Calculated properties

- Ti$_{4}$AlSiC$_{2}$ (P$\bar{6}$m2), tantalum dopant on a titanium site (site 1 of 2), 1 in 16: DFT (r2SCAN) ΔE$_{sub}$ 0.3 eV
- V4Mo3Co (P4/mmm), Hf substituting for Mo (8-fold site), 1 in 12: DFT (PBEsol) ΔE$_{sub}$ 0.8 eV
- ordered Ga$_{0.8}$Al$_{0.2}$Sb (F222), germanium dopant on an antimony site (site 3 of 3), 1 in 15: r2SCAN+SOC (remark: doubtful: it includes the strain energy of another functional's geometry) ΔE$_{sub}$ 0.2 eV
- V$_{5}$B$_{2}$Ge (Fmmm), gallium dopant on a germanium site, 1 in 4: DFT (PBEsol) (remark: doubtful: it relaxed to a cell whose proportions differ from the given one's by over 8%) ΔE$_{sub}$ 1.0 eV
- Sn$_{4}$Ge$_{2}$S$_{3}$Te$_{3}$ (Pm), bismuth dopant on a tellurium site (next to 6 Sn), 1 in 6: MACE-MPA-0 (machine-learned potential) ΔE$_{sub}$ 1.1 eV
- Rb$_{2}$Co$_{2}$NiS$_{4}$ (Fmmm), gold dopant on a nickel site, 1 in 4: PET-OMat-S (machine-learned potential) ΔE$_{sub}$ 1.2 eV
- kesterite AgCuZnSnSe$_{4}$, germanium dopant on a tin site, 1 in 4: hybrid DFT (HSE06) ΔE$_{sub}$ 0.4 eV
- Pd$_{4}$Ga$_{3}$Ge (R3), lead dopant on a gallium site, 1 in 12: DFT (r2SCAN) ΔE$_{sub}$ 1.6 eV
- Zr2Ir3PtSi4 (C222), Ti substituting for Zr, 1 in 6: PET-OMat-S (machine-learned potential) ΔE$_{sub}$ 1.1 eV
- In$_{2}$Ga$_{5}$Sb$_{7}$ (Cm), arsenic dopant on an antimony site (site 3 of 7), 1 in 21: TM (remark: doubtful: it includes the strain energy of another functional's geometry) ΔE$_{sub}$ -0.4 eV
- skutterudite iridium triarsenide, osmium dopant on an iridium site, 1 in 8: r2SCAN+rVV10 ΔE$_{sub}$ 1.4 eV
- Sc$_{5}$Ge$_{3}$ (P6$_{3}$/mcm), tungsten dopant on a scandium site (8-fold site), 1 in 20: DFT (r2SCAN) ΔE$_{sub}$ 2.0 eV
- Y$_{6}$PAs$_{5}$ (C2/m), zirconium dopant on an yttrium site (site 1 of 2), 1 in 18: BLYP (remark: doubtful: it includes the strain energy of another functional's geometry) ΔE$_{sub}$ 1.1 eV
- In7N3P3As (Cm), C substituting for P (site 1 of 3), 1 in 6: hybrid DFT (HSE06) (remark: doubtful: it includes the strain energy of another functional's geometry) ΔE$_{sub}$ 3.4 eV
- LaScBi2O6 (R3), N substituting for O (site 2 of 2), 1 in 24: hybrid DFT (HSE06) ΔE$_{sub}$ 4.5 eV
- Nb$_{3}$Si$_{2}$ (P4/mbm), cadmium dopant on a niobium site (4-fold site), 1 in 18: PET-MAD-S 1.6 (machine-learned potential) ΔE$_{sub}$ 1.8 eV